Hg2I6Pb (P1) | r2SCAN+rVV10 | net moment 0.0 μB per atom
LiMoO3 (Pnma) | PBEsol | net moment 0.0 μB per atom
BaN (C2/m) | r2SCAN+D3 | net moment 0.0 μB per atom
LiMgIn2 (I4/mmm) | r2SCAN | net moment 0.0 μB per atom
CsCuCl2 (Cmcm) | r2SCAN+rVV10 | net moment 0.0 μB per atom
Nb2O (P-31m) | r2SCAN | net moment 0.0 μB per atom
BeFPSr (P4/nmm) | r2SCAN | net moment 0.0 μB per atom
inverse perovskite Ba3OPb | r2SCAN | net moment 0.0 μB per atom
Lu2PtZn (Fm-3m) | r2SCAN | net moment 0.0 μB per atom
AgHgIS (P2_12_12_1) | r2SCAN+rVV10 | net moment 0.0 μB per atom
Al3Au2Hf3Ir (P-6) | r2SCAN | net moment 0.0 μB per atom
LaInOI2 (P4/nmm) | rev-vdW-DF2 | net moment 0.0 μB per atom
LiInS2 (Pmc21) | r2SCAN | net moment 0.0 μB per atom
CaN2Ti (P6_3/mmc) | r2SCAN | net moment 0.0 μB per atom
Fe4LaP12 (Im-3) | r2SCAN | net moment 0.0 μB per atom
B4Nd2Os3Re (C2) | r2SCAN (remark: 4f moments left out) | net moment 0.0 μB per atom
KSrAu2Sb2 (P-3m1) | r2SCAN+rVV10 | net moment 0.0 μB per atom
GeLiPdZn (F-43m) | r2SCAN | net moment 0.0 μB per atom
RaPdAs2 (Cmcm) | r2SCAN+rVV10 | net moment 0.0 μB per atom
F7LaZr (P2_1) | r2SCAN | net moment 0.0 μB per atom
Lu3SbO6 (R3) | r2SCAN+rVV10 | net moment 0.0 μB per atom
AuRbTe2 (P4/mbm) | r2SCAN+rVV10 | net moment 0.0 μB per atom
olivine-type Mg2S4Si | r2SCAN | net moment 0.0 μB per atom
Mn3Pt (P-4m2) | r2SCAN | net moment 0.0 μB per atom
Pd3Se2Tl2 (R-3m) | PBE | net moment 0.0 μB per atom
K2Cd3GeP4 (Cm) | r2SCAN+rVV10 | net moment 0.0 μB per atom
Al2PdRu (Fm-3m) | r2SCAN | net moment 0.0 μB per atom
AlHZr3 (Pm-3m) | r2SCAN | net moment 0.0 μB per atom
BiF6NaSr (Imm2) | r2SCAN | net moment 0.0 μB per atom
ordered Ga0.75Al0.25 (Cm) | r2SCAN+rVV10 | net moment 0.0 μB per atom
CPSc2 (P6_3/mmc) | r2SCAN | net moment 0.0 μB per atom
NNb (R-3m) | r2SCAN | net moment 0.0 μB per atom